DFT results

monoclinic Ba4Li6N8NbTa (space group C2) was studied in HSE06, where its average distance between Ta and its 4 nearest neighbours equals 1.948 Å and its average distance between Nb and its 4 nearest neighbours equals 1.943 Å.